Relaxed structures from a DFT study of these cases:
- a 2-atom Nb cluster on bare GaN(10-10)
- a single Nb adatom on bare GaN(10-10)
- a 3-atom Nb cluster on bare GaN(10-10)
- a 4-atom Nb cluster on bare GaN(10-10)
- a 5-atom Nb cluster on bare GaN(10-10)
- a 6-atom Nb cluster on bare GaN(10-10)

They can include metastable forms and reference structures, such as a clean host or a free molecule. Learned potentials proposed many of the starting structures, and made any amorphous part.

A slab (Ga48N48Nb3, net moment 1 μB), relaxed in r2SCAN+rVV10 with the first 48 atoms held:
99
Lattice="10.8451 0 0 -4.9375 9.0948 0 0 0 27.6" pbc="T T F"
N 8.517 0.959 2
N 0.464 2.475 2
N 3.256 3.991 2
N 6.048 5.507 2
N -2.005 7.022 2
N 0.787 8.538 2
Ga 1.319 0.9 2.248
Ga 4.111 2.416 2.248
Ga 6.903 3.932 2.248
Ga -1.15 5.448 2.248
Ga 1.642 6.964 2.248
Ga 4.434 8.479 2.248
Ga 6.825 0.746 2.797
Ga -1.228 2.262 2.797
Ga 1.564 3.778 2.797
Ga 4.356 5.293 2.797
Ga -3.697 6.809 2.797
Ga -0.904 8.325 2.797
N 3.105 0.939 2.882
N 5.898 2.455 2.882
N -2.156 3.97 2.882
N 0.637 5.486 2.882
N 3.429 7.002 2.882
N -4.624 8.518 2.882
N 7.118 0.207 4.729
N -0.935 1.723 4.729
N 1.857 3.238 4.729
N 4.649 4.754 4.729
N -3.404 6.27 4.729
N -0.612 7.786 4.729
Ga -0.011 0.02 4.779
Ga 2.781 1.536 4.779
Ga 5.573 3.052 4.779
Ga -2.48 4.567 4.779
Ga 0.312 6.083 4.779
Ga 3.105 7.599 4.779
N 1.699 0.199 5.649
Ga 8.215 1.514 5.622
N 4.491 1.715 5.649
Ga 0.162 3.03 5.622
N 7.284 3.231 5.649
Ga 2.955 4.546 5.622
N -0.77 4.747 5.649
Ga 5.747 6.062 5.622
N 2.023 6.263 5.649
Ga -2.306 7.578 5.622
N 4.815 7.778 5.649
Ga 0.486 9.093 5.622
Ga 1.419 0.782 7.479
N 8.493 0.94 7.461
Ga 4.188 2.264 7.541
N 0.48 2.484 7.468
Ga 6.934 3.788 7.467
N 3.267 4.001 7.514
Ga -1.047 5.344 7.467
N 6.033 5.506 7.46
Ga 1.72 6.829 7.546
N -1.989 7.037 7.459
Ga 4.475 8.326 7.479
N 0.78 8.547 7.528
N -2.152 3.967 8.248
Ga 9.591 2.264 8.3
Ga -3.712 6.848 8.33
N 6.203 8.548 8.305
Ga 6.836 0.775 8.444
N 5.896 2.486 8.442
Ga 1.553 3.802 8.382
Ga 4.376 5.336 8.43
Ga -0.94 8.329 8.437
N 3.071 0.953 8.462
N 0.606 5.505 8.459
N 3.427 7.04 8.464
Ga 8.352 4.586 9.978
Ga 10.818 0.044 10.074
N 9.882 1.715 10.123
N -3.376 6.256 10.075
N 7.182 0.229 10.346
N 1.853 3.197 10.306
N 4.693 4.753 10.313
N -0.642 7.755 10.339
Ga 2.786 1.456 10.39
Ga 5.581 3.014 10.351
Ga 0.324 6.072 10.388
Ga 3.143 7.584 10.393
Ga 5.378 0.111 10.934
Ga 0.057 3.076 10.918
Ga 2.906 4.672 10.919
N 7.339 3.319 11.114
N 1.565 0.191 11.219
N 4.495 1.692 11.16
N -0.86 4.697 11.174
N 2.035 6.249 11.17
N 4.899 7.839 11.181
Ga 5.917 5.933 11.322
Ga -2.313 7.393 11.349
Ga 8.308 1.578 11.368
Nb 8.365 4.338 12.587
Nb 6.292 8.292 12.555
Nb 7.407 6.268 13.527

A slab (Ga48N48Nb3, net moment 1 μB), relaxed in r2SCAN+rVV10 with the first 48 atoms held:
99
Lattice="10.8451 0 0 -4.9375 9.0948 0 0 0 27.6" pbc="T T F"
N 8.517 0.959 2
N 0.464 2.475 2
N 3.256 3.991 2
N 6.048 5.507 2
N -2.005 7.022 2
N 0.787 8.538 2
Ga 1.319 0.9 2.248
Ga 4.111 2.416 2.248
Ga 6.903 3.932 2.248
Ga -1.15 5.448 2.248
Ga 1.642 6.964 2.248
Ga 4.434 8.479 2.248
Ga 6.825 0.746 2.797
Ga -1.228 2.262 2.797
Ga 1.564 3.778 2.797
Ga 4.356 5.293 2.797
Ga -3.697 6.809 2.797
Ga -0.904 8.325 2.797
N 3.105 0.939 2.882
N 5.898 2.455 2.882
N -2.156 3.97 2.882
N 0.637 5.486 2.882
N 3.429 7.002 2.882
N -4.624 8.518 2.882
N 7.118 0.207 4.729
N -0.935 1.723 4.729
N 1.857 3.238 4.729
N 4.649 4.754 4.729
N -3.404 6.27 4.729
N -0.612 7.786 4.729
Ga -0.011 0.02 4.779
Ga 2.781 1.536 4.779
Ga 5.573 3.052 4.779
Ga -2.48 4.567 4.779
Ga 0.312 6.083 4.779
Ga 3.105 7.599 4.779
N 1.699 0.199 5.649
Ga 8.215 1.514 5.622
N 4.491 1.715 5.649
Ga 0.162 3.03 5.622
N 7.284 3.231 5.649
Ga 2.955 4.546 5.622
N -0.77 4.747 5.649
Ga 5.747 6.062 5.622
N 2.023 6.263 5.649
Ga -2.306 7.578 5.622
N 4.815 7.778 5.649
Ga 0.486 9.093 5.622
Ga 4.489 8.365 7.439
Ga 1.423 0.797 7.459
N 8.517 0.977 7.484
Ga 4.163 2.288 7.518
N 0.446 2.48 7.508
Ga 6.991 3.783 7.511
N 3.227 4 7.5
Ga -1.049 5.302 7.535
N 6.05 5.487 7.461
Ga 1.691 6.821 7.481
N -1.994 7.014 7.492
N 0.783 8.55 7.488
N -4.6 8.472 8.227
N 3.431 7.02 8.337
Ga 6.8 0.833 8.362
N 5.858 2.503 8.388
Ga 1.518 3.796 8.445
N -2.166 4.011 8.417
Ga 4.378 5.297 8.382
Ga 7.148 6.748 8.382
Ga -0.925 8.357 8.372
N 3.064 0.968 8.452
Ga 9.581 2.308 8.457
N 0.651 5.544 8.469
Ga 0.087 0.042 9.924
Ga 3.026 7.685 10.051
N 7.072 0.249 10.213
N 4.691 4.773 10.241
N 9.901 1.634 10.26
Ga 5.6 3.031 10.321
N 1.815 3.269 10.341
N 7.409 6.236 10.28
N -0.61 7.769 10.294
Ga 2.751 1.569 10.393
Ga -2.417 4.513 10.366
Ga 0.334 6.048 10.408
Ga 5.317 0.178 10.894
Ga 2.927 4.679 10.877
Ga -2.403 7.67 10.903
N 7.271 3.246 11.121
N 4.81 7.98 11.058
N 1.603 0.17 11.171
N 4.457 1.75 11.159
N -0.747 4.769 11.183
N 2.174 6.388 11.278
Ga 8.115 1.591 11.36
Ga 5.839 5.904 11.441
Ga 0.053 3.088 11.47
Nb 10.43 0.554 12.346
Nb 3.821 7.306 12.552
Nb 8.657 0.282 13.944

A slab (Ga48N48Nb3, net moment 1 μB), relaxed in PBEsol with the first 48 atoms held:
99
Lattice="10.8451 0 0 -4.9375 9.0948 0 0 0 27.6" pbc="T T F"
N 8.517 0.959 2
N 0.464 2.475 2
N 3.256 3.991 2
N 6.048 5.507 2
N -2.005 7.022 2
N 0.787 8.538 2
Ga 1.319 0.9 2.248
Ga 4.111 2.416 2.248
Ga 6.903 3.932 2.248
Ga -1.15 5.448 2.248
Ga 1.642 6.964 2.248
Ga 4.434 8.479 2.248
Ga 6.825 0.746 2.797
Ga -1.228 2.262 2.797
Ga 1.564 3.778 2.797
Ga 4.356 5.293 2.797
Ga -3.697 6.809 2.797
Ga -0.904 8.325 2.797
N 3.105 0.939 2.882
N 5.898 2.455 2.882
N -2.156 3.97 2.882
N 0.637 5.486 2.882
N 3.429 7.002 2.882
N -4.624 8.518 2.882
N 7.118 0.207 4.729
N -0.935 1.723 4.729
N 1.857 3.238 4.729
N 4.649 4.754 4.729
N -3.404 6.27 4.729
N -0.612 7.786 4.729
Ga -0.011 0.02 4.779
Ga 2.781 1.536 4.779
Ga 5.573 3.052 4.779
Ga -2.48 4.567 4.779
Ga 0.312 6.083 4.779
Ga 3.105 7.599 4.779
N 1.699 0.199 5.649
Ga 8.215 1.514 5.622
N 4.491 1.715 5.649
Ga 0.162 3.03 5.622
N 7.284 3.231 5.649
Ga 2.955 4.546 5.622
N -0.77 4.747 5.649
Ga 5.747 6.062 5.622
N 2.023 6.263 5.649
Ga -2.306 7.578 5.622
N 4.815 7.778 5.649
Ga 0.486 9.093 5.622
Ga 1.422 0.782 7.479
N 8.492 0.939 7.466
Ga 4.189 2.265 7.546
N 0.484 2.485 7.472
Ga 6.931 3.789 7.469
N 3.267 4.001 7.526
Ga -1.047 5.347 7.469
N 6.031 5.508 7.466
Ga 1.72 6.827 7.548
N -1.991 7.04 7.465
Ga 4.475 8.325 7.48
N 0.779 8.546 7.535
Ga 9.594 2.271 8.296
N -2.153 3.968 8.252
Ga -3.711 6.843 8.34
N 6.204 8.546 8.316
Ga 1.551 3.801 8.401
Ga 4.379 5.332 8.445
Ga 6.833 0.774 8.451
N 3.07 0.953 8.474
N 5.897 2.489 8.459
N 0.604 5.507 8.472
N 3.429 7.039 8.473
Ga -0.941 8.327 8.45
Ga 8.36 4.571 9.988
Ga -0.037 0.074 10.068
N 9.873 1.738 10.124
N -3.374 6.243 10.085
N 1.849 3.198 10.329
N 4.705 4.759 10.343
N 7.18 0.227 10.361
Ga 2.79 1.463 10.394
Ga 5.587 3.011 10.372
Ga 0.327 6.07 10.397
Ga 3.135 7.578 10.389
N -0.653 7.752 10.362
Ga 5.371 0.11 10.949
Ga 2.909 4.673 10.939
Ga 0.056 3.068 10.984
N 1.543 0.222 11.247
N 4.493 1.695 11.188
N 7.347 3.315 11.172
N -0.864 4.709 11.211
N 2.036 6.253 11.193
N 4.877 7.89 11.215
Ga 8.318 1.565 11.365
Ga 5.953 5.894 11.374
Ga -2.305 7.349 11.386
Nb 6.277 8.319 12.51
Nb 8.358 4.42 12.586
Nb 7.396 6.308 13.547

A slab (Ga48N48Nb3, net moment 1 μB), relaxed in rev-vdW-DF2 with the first 48 atoms held:
99
Lattice="10.8451 0 0 -4.9375 9.0948 0 0 0 27.6" pbc="T T F"
N 8.517 0.959 2
N 0.464 2.475 2
N 3.256 3.991 2
N 6.048 5.507 2
N -2.005 7.022 2
N 0.787 8.538 2
Ga 1.319 0.9 2.248
Ga 4.111 2.416 2.248
Ga 6.903 3.932 2.248
Ga -1.15 5.448 2.248
Ga 1.642 6.964 2.248
Ga 4.434 8.479 2.248
Ga 6.825 0.746 2.797
Ga -1.228 2.262 2.797
Ga 1.564 3.778 2.797
Ga 4.356 5.293 2.797
Ga -3.697 6.809 2.797
Ga -0.904 8.325 2.797
N 3.105 0.939 2.882
N 5.898 2.455 2.882
N -2.156 3.97 2.882
N 0.637 5.486 2.882
N 3.429 7.002 2.882
N -4.624 8.518 2.882
N 7.118 0.207 4.729
N -0.935 1.723 4.729
N 1.857 3.238 4.729
N 4.649 4.754 4.729
N -3.404 6.27 4.729
N -0.612 7.786 4.729
Ga -0.011 0.02 4.779
Ga 2.781 1.536 4.779
Ga 5.573 3.052 4.779
Ga -2.48 4.567 4.779
Ga 0.312 6.083 4.779
Ga 3.105 7.599 4.779
N 1.699 0.199 5.649
Ga 8.215 1.514 5.622
N 4.491 1.715 5.649
Ga 0.162 3.03 5.622
N 7.284 3.231 5.649
Ga 2.955 4.546 5.622
N -0.77 4.747 5.649
Ga 5.747 6.062 5.622
N 2.023 6.263 5.649
Ga -2.306 7.578 5.622
N 4.815 7.778 5.649
Ga 0.486 9.093 5.622
Ga 1.425 0.778 7.497
N 8.492 0.94 7.481
N 0.482 2.485 7.487
Ga 6.934 3.786 7.487
N 3.268 4.002 7.538
Ga -1.045 5.342 7.488
N 6.032 5.509 7.481
N -1.992 7.04 7.481
Ga 4.476 8.321 7.497
N 0.779 8.547 7.55
Ga 4.192 2.262 7.565
Ga 1.72 6.824 7.567
Ga 9.594 2.266 8.334
N -2.154 3.97 8.292
N 6.206 8.543 8.349
Ga 1.554 3.799 8.43
Ga -3.706 6.834 8.383
Ga 6.836 0.77 8.486
N 3.071 0.953 8.51
N 5.897 2.489 8.497
Ga 4.381 5.327 8.478
N 0.604 5.508 8.51
N 3.428 7.037 8.508
Ga -0.937 8.322 8.483
Ga 8.362 4.564 10.045
Ga -0.035 0.072 10.108
N -3.375 6.245 10.146
N 9.867 1.737 10.174
N 7.178 0.226 10.404
Ga 2.795 1.462 10.446
Ga 5.592 3.007 10.426
N 1.857 3.2 10.368
N 4.706 4.76 10.388
Ga 3.131 7.575 10.437
N -0.655 7.753 10.41
Ga 0.327 6.066 10.454
Ga 5.376 0.102 11.039
Ga 0.067 3.058 11.044
Ga 2.916 4.666 11.029
N 7.35 3.313 11.243
N 1.532 0.237 11.316
N 4.492 1.698 11.268
N -0.861 4.701 11.285
N 2.034 6.255 11.274
N 4.874 7.897 11.277
Ga 8.326 1.537 11.472
Ga 5.95 5.884 11.454
Ga -2.299 7.35 11.468
Nb 6.259 8.337 12.585
Nb 8.354 4.405 12.678
Nb 7.392 6.312 13.644

A slab (Ga48N48Nb3, net moment 1 μB), relaxed in PBEsol with the first 48 atoms held:
99
Lattice="10.8451 0 0 -4.9375 9.0948 0 0 0 27.6" pbc="T T F"
N 8.517 0.959 2
N 0.464 2.475 2
N 3.256 3.991 2
N 6.048 5.507 2
N -2.005 7.022 2
N 0.787 8.538 2
Ga 1.319 0.9 2.248
Ga 4.111 2.416 2.248
Ga 6.903 3.932 2.248
Ga -1.15 5.448 2.248
Ga 1.642 6.964 2.248
Ga 4.434 8.479 2.248
Ga 6.825 0.746 2.797
Ga -1.228 2.262 2.797
Ga 1.564 3.778 2.797
Ga 4.356 5.293 2.797
Ga -3.697 6.809 2.797
Ga -0.904 8.325 2.797
N 3.105 0.939 2.882
N 5.898 2.455 2.882
N -2.156 3.97 2.882
N 0.637 5.486 2.882
N 3.429 7.002 2.882
N -4.624 8.518 2.882
N 7.118 0.207 4.729
N -0.935 1.723 4.729
N 1.857 3.238 4.729
N 4.649 4.754 4.729
N -3.404 6.27 4.729
N -0.612 7.786 4.729
Ga -0.011 0.02 4.779
Ga 2.781 1.536 4.779
Ga 5.573 3.052 4.779
Ga -2.48 4.567 4.779
Ga 0.312 6.083 4.779
Ga 3.105 7.599 4.779
N 1.699 0.199 5.649
Ga 8.215 1.514 5.622
N 4.491 1.715 5.649
Ga 0.162 3.03 5.622
N 7.284 3.231 5.649
Ga 2.955 4.546 5.622
N -0.77 4.747 5.649
Ga 5.747 6.062 5.622
N 2.023 6.263 5.649
Ga -2.306 7.578 5.622
N 4.815 7.778 5.649
Ga 0.486 9.093 5.622
Ga 4.489 8.366 7.442
Ga 1.425 0.799 7.462
N 8.516 0.978 7.487
Ga 4.163 2.287 7.523
N 0.444 2.481 7.515
Ga 6.991 3.783 7.514
N 3.225 3.999 7.504
Ga -1.048 5.301 7.54
N 6.05 5.487 7.465
Ga 1.69 6.821 7.486
N -1.992 7.013 7.496
N 0.782 8.55 7.492
N -4.596 8.47 8.228
N 3.432 7.019 8.343
Ga 6.799 0.833 8.369
N 5.857 2.505 8.398
N -2.168 4.013 8.429
Ga 4.377 5.294 8.388
Ga 7.151 6.745 8.391
Ga -0.925 8.357 8.384
N 3.063 0.969 8.465
Ga 9.579 2.307 8.467
Ga 1.519 3.796 8.456
N 0.651 5.544 8.48
Ga 0.097 0.046 9.925
Ga 3.022 7.688 10.057
N 7.072 0.256 10.224
N 4.691 4.77 10.249
N 9.893 1.628 10.273
Ga 5.6 3.029 10.332
N 7.405 6.237 10.295
N -0.61 7.769 10.308
Ga 2.752 1.572 10.408
N 1.81 3.271 10.36
Ga -2.419 4.514 10.381
Ga 0.333 6.047 10.421
Ga 5.316 0.182 10.911
Ga 2.927 4.688 10.892
Ga -2.406 7.677 10.915
N 4.82 7.991 11.071
N 1.597 0.179 11.2
N 4.457 1.755 11.184
N 7.267 3.251 11.15
N -0.751 4.774 11.21
N 2.172 6.397 11.299
Ga 8.11 1.587 11.386
Ga 0.046 3.084 11.476
Ga 5.829 5.903 11.459
Nb 10.424 0.548 12.337
Nb 3.808 7.324 12.539
Nb 8.668 0.281 13.93

A slab (Ga48N48Nb3, net moment 1 μB), relaxed in rev-vdW-DF2 with the first 48 atoms held:
99
Lattice="10.8451 0 0 -4.9375 9.0948 0 0 0 27.6" pbc="T T F"
N 8.517 0.959 2
N 0.464 2.475 2
N 3.256 3.991 2
N 6.048 5.507 2
N -2.005 7.022 2
N 0.787 8.538 2
Ga 1.319 0.9 2.248
Ga 4.111 2.416 2.248
Ga 6.903 3.932 2.248
Ga -1.15 5.448 2.248
Ga 1.642 6.964 2.248
Ga 4.434 8.479 2.248
Ga 6.825 0.746 2.797
Ga -1.228 2.262 2.797
Ga 1.564 3.778 2.797
Ga 4.356 5.293 2.797
Ga -3.697 6.809 2.797
Ga -0.904 8.325 2.797
N 3.105 0.939 2.882
N 5.898 2.455 2.882
N -2.156 3.97 2.882
N 0.637 5.486 2.882
N 3.429 7.002 2.882
N -4.624 8.518 2.882
N 7.118 0.207 4.729
N -0.935 1.723 4.729
N 1.857 3.238 4.729
N 4.649 4.754 4.729
N -3.404 6.27 4.729
N -0.612 7.786 4.729
Ga -0.011 0.02 4.779
Ga 2.781 1.536 4.779
Ga 5.573 3.052 4.779
Ga -2.48 4.567 4.779
Ga 0.312 6.083 4.779
Ga 3.105 7.599 4.779
N 1.699 0.199 5.649
Ga 8.215 1.514 5.622
N 4.491 1.715 5.649
Ga 0.162 3.03 5.622
N 7.284 3.231 5.649
Ga 2.955 4.546 5.622
N -0.77 4.747 5.649
Ga 5.747 6.062 5.622
N 2.023 6.263 5.649
Ga -2.306 7.578 5.622
N 4.815 7.778 5.649
Ga 0.486 9.093 5.622
Ga 1.426 0.794 7.482
N 8.517 0.978 7.503
Ga 4.163 2.283 7.542
N 0.444 2.48 7.529
Ga 6.994 3.779 7.531
N 3.226 4 7.518
N 6.05 5.488 7.479
Ga 1.692 6.816 7.505
N -1.994 7.014 7.511
Ga 4.492 8.361 7.46
N 0.783 8.55 7.506
Ga -1.046 5.298 7.557
N -4.599 8.472 8.272
Ga 6.802 0.824 8.404
N 5.859 2.502 8.432
Ga 4.381 5.289 8.423
Ga 7.152 6.741 8.427
N 3.434 7.019 8.381
Ga -0.923 8.354 8.416
N 3.062 0.969 8.502
Ga 9.584 2.299 8.503
Ga 1.522 3.791 8.488
N -2.166 4.011 8.464
N 0.651 5.543 8.516
Ga 0.095 0.043 9.984
Ga 3.033 7.678 10.111
N 7.077 0.254 10.275
N 9.896 1.635 10.33
N 4.692 4.771 10.294
N 7.403 6.232 10.34
N -0.608 7.771 10.35
Ga 5.601 3.026 10.377
N 1.804 3.268 10.404
Ga -2.413 4.512 10.426
Ga 2.749 1.566 10.465
Ga 0.335 6.046 10.473
Ga 5.322 0.174 10.995
Ga 2.933 4.67 10.968
Ga -2.399 7.657 11.002
N 7.262 3.26 11.22
N 4.821 7.983 11.156
N 1.598 0.169 11.277
N 4.456 1.758 11.258
N -0.757 4.787 11.291
N 2.174 6.395 11.372
Ga 8.11 1.589 11.461
Ga 0.053 3.092 11.581
Ga 5.852 5.859 11.557
Nb 10.43 0.54 12.426
Nb 3.805 7.306 12.629
Nb 8.676 0.268 14.043

A slab (Ga48N48Nb4), relaxed in r2SCAN+rVV10 with the first 48 atoms held:
100
Lattice="10.8451 0 0 -4.9375 9.0948 0 0 0 27.6" pbc="T T F"
N 8.517 0.959 2
N 0.464 2.475 2
N 3.256 3.991 2
N 6.048 5.507 2
N -2.005 7.022 2
N 0.787 8.538 2
Ga 1.319 0.9 2.248
Ga 4.111 2.416 2.248
Ga 6.903 3.932 2.248
Ga -1.15 5.448 2.248
Ga 1.642 6.964 2.248
Ga 4.434 8.479 2.248
Ga 6.825 0.746 2.797
Ga -1.228 2.262 2.797
Ga 1.564 3.778 2.797
Ga 4.356 5.293 2.797
Ga -3.697 6.809 2.797
Ga -0.904 8.325 2.797
N 3.105 0.939 2.882
N 5.898 2.455 2.882
N -2.156 3.97 2.882
N 0.637 5.486 2.882
N 3.429 7.002 2.882
N -4.624 8.518 2.882
N 7.118 0.207 4.729
N -0.935 1.723 4.729
N 1.857 3.238 4.729
N 4.649 4.754 4.729
N -3.404 6.27 4.729
N -0.612 7.786 4.729
Ga -0.011 0.02 4.779
Ga 2.781 1.536 4.779
Ga 5.573 3.052 4.779
Ga -2.48 4.567 4.779
Ga 0.312 6.083 4.779
Ga 3.105 7.599 4.779
N 1.699 0.199 5.649
Ga 8.215 1.514 5.622
N 4.491 1.715 5.649
Ga 0.162 3.03 5.622
N 7.284 3.231 5.649
Ga 2.955 4.546 5.622
N -0.77 4.747 5.649
Ga 5.747 6.062 5.622
N 2.023 6.263 5.649
Ga -2.306 7.578 5.622
N 4.815 7.778 5.649
Ga 0.486 9.093 5.622
Ga 1.378 0.752 7.514
N 8.516 0.963 7.478
Ga 4.161 2.276 7.474
N 0.461 2.483 7.511
Ga 6.996 3.813 7.474
N 3.243 3.989 7.463
Ga -1.063 5.316 7.525
N 6.06 5.518 7.462
Ga 1.69 6.826 7.478
N -2.008 7.03 7.514
Ga 4.523 8.364 7.48
N 0.784 8.54 7.476
N 5.893 2.465 8.288
Ga 4.344 5.321 8.344
N 3.414 7.028 8.323
Ga 6.807 0.773 8.388
N 3.09 0.953 8.396
Ga 9.588 2.264 8.411
Ga 1.573 3.822 8.409
N -2.167 3.992 8.415
Ga 7.113 6.821 8.413
Ga -0.882 8.346 8.422
N 0.642 5.53 8.453
N 6.183 8.534 8.452
Ga 5.579 3.073 10.066
N 4.669 4.744 10.101
Ga 3.062 7.636 10.076
N 7.099 0.22 10.221
Ga 2.704 1.482 10.242
N 9.892 1.671 10.298
N 1.884 3.245 10.296
Ga -2.418 4.57 10.289
N 7.427 6.245 10.305
N -0.543 7.78 10.311
Ga 0.365 6.05 10.379
Ga 5.9 9.055 10.368
Ga 0.092 3.136 10.904
Ga -2.338 7.688 10.908
N 4.462 1.809 10.973
N 7.223 3.25 11.041
N 1.702 0.168 11.162
N -0.75 4.733 11.164
N 2.123 6.296 11.218
N 4.715 7.745 11.21
Ga 8.203 1.44 11.322
Ga 3.133 4.416 11.31
Ga 5.782 5.844 11.305
Ga 0.572 9.073 11.405
Nb 3.573 6.812 12.521
Nb 4.487 2.054 12.87
Nb 6.761 3.129 12.959
Nb 4.782 4.739 13.596

A slab (Ga48N48Nb4, net moment 2 μB), relaxed in r2SCAN+rVV10 with the first 48 atoms held:
100
Lattice="10.8451 0 0 -4.9375 9.0948 0 0 0 27.6" pbc="T T F"
N 8.517 0.959 2
N 0.464 2.475 2
N 3.256 3.991 2
N 6.048 5.507 2
N -2.005 7.022 2
N 0.787 8.538 2
Ga 1.319 0.9 2.248
Ga 4.111 2.416 2.248
Ga 6.903 3.932 2.248
Ga -1.15 5.448 2.248
Ga 1.642 6.964 2.248
Ga 4.434 8.479 2.248
Ga 6.825 0.746 2.797
Ga -1.228 2.262 2.797
Ga 1.564 3.778 2.797
Ga 4.356 5.293 2.797
Ga -3.697 6.809 2.797
Ga -0.904 8.325 2.797
N 3.105 0.939 2.882
N 5.898 2.455 2.882
N -2.156 3.97 2.882
N 0.637 5.486 2.882
N 3.429 7.002 2.882
N -4.624 8.518 2.882
N 7.118 0.207 4.729
N -0.935 1.723 4.729
N 1.857 3.238 4.729
N 4.649 4.754 4.729
N -3.404 6.27 4.729
N -0.612 7.786 4.729
Ga -0.011 0.02 4.779
Ga 2.781 1.536 4.779
Ga 5.573 3.052 4.779
Ga -2.48 4.567 4.779
Ga 0.312 6.083 4.779
Ga 3.105 7.599 4.779
N 1.699 0.199 5.649
Ga 8.215 1.514 5.622
N 4.491 1.715 5.649
Ga 0.162 3.03 5.622
N 7.284 3.231 5.649
Ga 2.955 4.546 5.622
N -0.77 4.747 5.649
Ga 5.747 6.062 5.622
N 2.023 6.263 5.649
Ga -2.306 7.578 5.622
N 4.815 7.778 5.649
Ga 0.486 9.093 5.622
Ga 1.366 0.767 7.477
N 8.513 0.966 7.51
Ga 4.197 2.304 7.477
N 0.464 2.482 7.48
Ga 6.962 3.785 7.515
N 3.25 3.995 7.48
Ga -1.101 5.304 7.472
N 6.044 5.514 7.51
Ga 1.736 6.844 7.472
N -2.017 7.02 7.463
Ga 4.525 8.35 7.516
N 0.796 8.547 7.463
N 3.09 0.968 8.32
N 0.632 5.494 8.287
Ga -0.922 8.358 8.342
Ga 6.786 0.762 8.407
Ga -1.206 2.284 8.418
N 5.859 2.471 8.448
Ga 1.551 3.802 8.415
N 8.674 3.986 8.401
Ga 4.326 5.287 8.418
Ga -3.689 6.851 8.406
N 3.423 7.024 8.402
N -4.617 8.559 8.448
Ga 0.296 6.115 10.045
Ga 2.755 1.583 10.076
N -0.609 7.781 10.104
N 7.1 0.192 10.297
N -0.872 1.709 10.296
N 1.848 3.255 10.251
Ga 8.287 4.515 10.25
N 4.627 4.693 10.295
N -3.382 6.277 10.296
Ga 3.191 7.636 10.252
Ga 5.574 2.986 10.366
Ga -4.894 9.079 10.367
Ga 8.182 1.631 10.901
Ga 5.667 6.154 10.901
N -0.801 4.861 10.99
N 1.944 6.35 10.993
N 1.795 0.249 11.213
N 4.397 1.662 11.212
N 7.283 3.202 11.162
N 4.84 7.763 11.163
Ga -2.142 7.44 11.312
Ga 0.512 8.879 11.313
Ga 0.257 2.946 11.437
Ga 2.979 4.418 11.439
Nb 3.217 0.733 12.54
Nb -0.603 5.111 12.849
Nb 1.625 6.313 12.85
Nb -0.632 7.819 13.622

A slab (Ga48N48Nb4), relaxed in r2SCAN+rVV10 with the first 48 atoms held:
100
Lattice="10.8451 0 0 -4.9375 9.0948 0 0 0 27.6" pbc="T T F"
N 8.517 0.959 2
N 0.464 2.475 2
N 3.256 3.991 2
N 6.048 5.507 2
N -2.005 7.022 2
N 0.787 8.538 2
Ga 1.319 0.9 2.248
Ga 4.111 2.416 2.248
Ga 6.903 3.932 2.248
Ga -1.15 5.448 2.248
Ga 1.642 6.964 2.248
Ga 4.434 8.479 2.248
Ga 6.825 0.746 2.797
Ga -1.228 2.262 2.797
Ga 1.564 3.778 2.797
Ga 4.356 5.293 2.797
Ga -3.697 6.809 2.797
Ga -0.904 8.325 2.797
N 3.105 0.939 2.882
N 5.898 2.455 2.882
N -2.156 3.97 2.882
N 0.637 5.486 2.882
N 3.429 7.002 2.882
N -4.624 8.518 2.882
N 7.118 0.207 4.729
N -0.935 1.723 4.729
N 1.857 3.238 4.729
N 4.649 4.754 4.729
N -3.404 6.27 4.729
N -0.612 7.786 4.729
Ga -0.011 0.02 4.779
Ga 2.781 1.536 4.779
Ga 5.573 3.052 4.779
Ga -2.48 4.567 4.779
Ga 0.312 6.083 4.779
Ga 3.105 7.599 4.779
N 1.699 0.199 5.649
Ga 8.215 1.514 5.622
N 4.491 1.715 5.649
Ga 0.162 3.03 5.622
N 7.284 3.231 5.649
Ga 2.955 4.546 5.622
N -0.77 4.747 5.649
Ga 5.747 6.062 5.622
N 2.023 6.263 5.649
Ga -2.306 7.578 5.622
N 4.815 7.778 5.649
Ga 0.486 9.093 5.622
Ga 1.396 0.757 7.516
N 8.52 0.961 7.462
Ga 4.183 2.273 7.497
N 0.458 2.473 7.49
Ga 6.984 3.793 7.497
N 3.252 3.985 7.479
Ga -1.072 5.305 7.516
N 6.055 5.507 7.479
Ga 1.712 6.825 7.503
N -2 7.026 7.489
Ga 4.513 8.346 7.503
N 0.784 8.537 7.462
Ga 4.34 5.323 8.335
Ga 6.811 0.773 8.352
N 3.102 0.969 8.421
Ga 9.584 2.27 8.382
N 5.881 2.485 8.386
Ga 1.544 3.806 8.357
N 8.667 3.99 8.419
N 0.625 5.512 8.418
Ga -3.71 6.842 8.357
N 3.42 7.018 8.379
Ga -0.894 8.357 8.38
N 6.206 8.542 8.419
N 7.128 0.188 10.134
N 9.91 1.696 10.248
N 4.66 4.731 10.223
N -0.591 7.769 10.245
Ga 2.796 1.489 10.318
Ga 5.596 3.013 10.252
N 1.881 3.216 10.268
Ga -2.449 4.528 10.318
Ga 0.323 6.055 10.349
N 7.447 6.237 10.268
Ga 3.112 7.587 10.265
Ga -4.932 9.091 10.351
Ga 0.079 3.152 10.884
Ga 2.886 4.7 10.907
Ga 5.655 6.203 10.904
Ga -2.364 7.714 10.884
N 1.71 0.196 11.155
Ga 8.215 1.439 11.182
N 4.504 1.732 11.166
N 7.263 3.232 11.166
N -0.772 4.736 11.154
N 2.03 6.293 11.162
N 4.786 7.787 11.162
Ga 0.552 9.046 11.174
Nb 4.963 1.611 13.18
Nb 7.079 2.769 13.187
Nb 2.303 9.061 13.254
Nb 6.686 1.044 15.229
